Calculated properties

- underdense amorphous InGaZnO₄ of density 5.53 g/cm³, H atom (neighbours Zn at 1.79 Å (which has 5 O), Zn at 1.82 Å (3 O); nearest O at 2.31 and 2.51 Å) at interstitial H (charge 0; as H on metal; nearest metals Zn at 1.8 Å, Zn at 1.8 Å, Zn at 2.8 Å, Ga at 3.1 Å and Ga at 3.1 Å): DFT-r2SCAN (remark: a learned potential made the glass; the structure isn't a minimum in HSE06; this form is never the stable one in HSE06) s contribution to the local spin moment in the PAW sphere 0.179 electrons
- amorphous indium-gallium oxide (3:1 In:Ga), In atom (neighbours O at 2.11, 2.14, 2.16 and 2.21 Å; nearest metal In at 2.90 Å; 2.14 Å from the defect) with the most spin in its sphere at an O vacancy holding one H (charge 0; as H on metal; the missing O was bonded to 2 In and 1 Ga; nearest metals In at 2.0 Å, In at 2.1 Å, In at 3.4 Å, In at 3.5 Å and In at 3.7 Å): HSE06 on r2SCAN geometries (remark: a learned potential made the glass; this form is never the stable one in HSE06) s contribution to the local spin moment in the PAW sphere 0.097 electrons, p-projected spin density integrated over the atomic PAW sphere 0.064 electrons, d contribution to the atomic spin moment inside the PAW sphere 0.010 electrons
- amorphous In-Ga-Zn oxide (In:Ga:Zn = 2:1:2), Ga atom (neighbours O at 1.82, 1.86, 1.94 and 2.20 Å; nearest metal Zn at 2.92 Å; 1.7 Å from the defect) at an O vacancy (charge +1; the missing O was bonded to 1 In and 2 Ga; nearest metals Ga at 1.7 Å, Ga at 1.9 Å, In at 2.6 Å, Ga at 3.1 Å and Zn at 3.4 Å): LAK on r2SCAN geometries (remark: a learned potential made the glass; this form is never the stable one in HSE06) s contribution to the local spin moment in the PAW sphere 0.043 electrons, p-projected spin density integrated over the atomic PAW sphere 0.059 electrons, d contribution to the atomic spin moment inside the PAW sphere 0.010 electrons
- amorphous indium-gallium oxide (1:1 In:Ga), Ga atom (neighbours O at 1.83, 1.84 and 1.87 Å; H at 1.98 Å; nearest metal Ga at 2.92 Å; 1.98 Å from the defect) with the most spin in its sphere at an O vacancy holding two H (charge +1; as H2; the missing O was bonded to 3 Ga; nearest metals Ga at 1.8 Å, Ga at 2.2 Å, Ga at 2.3 Å, Ga at 3.3 Å and In at 3.4 Å): HSE06 on r2SCAN geometries (remark: a learned potential made the glass; it may ionize in a larger cell; this form is never the stable one in HSE06) s contribution to the local spin moment in the PAW sphere 0.066 electrons, p-projected spin density integrated over the atomic PAW sphere 0.076 electrons, d contribution to the atomic spin moment inside the PAW sphere 0.011 electrons
- amorphous indium-zinc oxide (1:3 In:Zn), O atom (neighbours Zn at 1.91 Å (which has 4 O), Zn at 1.95 Å (4 O), Zn at 1.96 Å (5 O), Zn at 2.02 Å (4 O); H at 2.14 Å; 2.14 Å from the defect) at interstitial H (charge 0; as H on metal; nearest metals Zn at 1.7 Å, Zn at 2.0 Å, Zn at 2.2 Å, Zn at 2.7 Å and Zn at 2.8 Å): DFT-r2SCAN (remark: a learned potential made the glass; the structure isn't a minimum in HSE06; this form is never the stable one in HSE06) s contribution to the local spin moment in the PAW sphere 0.005 electrons, p-projected spin density integrated over the atomic PAW sphere 0.073 electrons
- amorphous indium-zinc oxide (5:1 In:Zn), O atom (neighbours In at 2.18 Å (which has 5 O), In at 2.19 Å (6 O), In at 2.25 Å (5 O), In at 2.42 Å (6 O); 3.49 Å from the defect) at an O vacancy (charge +1; the missing O was bonded to 1 In and 2 Zn; nearest metals Zn at 1.8 Å, In at 2.0 Å, Zn at 2.3 Å, In at 3.1 Å and In at 3.6 Å): LAK on r2SCAN geometries (remark: a learned potential made the glass; it may ionize in a larger cell; this form is never the stable one in HSE06) s contribution to the local spin moment in the PAW sphere 0.004 electrons, p-projected spin density integrated over the atomic PAW sphere 0.050 electrons
- amorphous In-Ga-Zn oxide (In:Ga:Zn = 2:1:1), O atom (neighbours Zn at 2.07 Å (which has 4 O), In at 2.10 Å (5 O), In at 2.11 Å (5 O), In at 2.40 Å (6 O); 3.09 Å from the defect) at an O vacancy (charge +1; the missing O was bonded to 3 In and 1 Zn; nearest metals In at 2.1 Å, Zn at 2.2 Å, In at 2.2 Å, In at 2.6 Å and Ga at 3.3 Å): LAK on r2SCAN geometries (remark: a learned potential made the glass; it may ionize in a larger cell; this form is never the stable one in HSE06) s contribution to the local spin moment in the PAW sphere 0.006 electrons, p-projected spin density integrated over the atomic PAW sphere 0.043 electrons
- amorphous gallium-zinc oxide (1:2 Ga:Zn), Ga atom (neighbours O at 1.81, 1.81 and 1.92 Å; nearest metal Zn at 2.55 Å; 3.02 Å from the defect) with the most spin in its sphere at an O vacancy holding one H (charge 0; as H on metal; the missing O was bonded to 2 Ga and 1 Zn; nearest metals Zn at 1.6 Å, Ga at 1.8 Å, Zn at 3.0 Å, Ga at 3.0 Å and Zn at 3.4 Å): HSE06 on r2SCAN geometries (remark: a learned potential made the glass; this form is never the stable one in HSE06) s contribution to the local spin moment in the PAW sphere 0.064 electrons, p-projected spin density integrated over the atomic PAW sphere 0.106 electrons, d contribution to the atomic spin moment inside the PAW sphere 0.020 electrons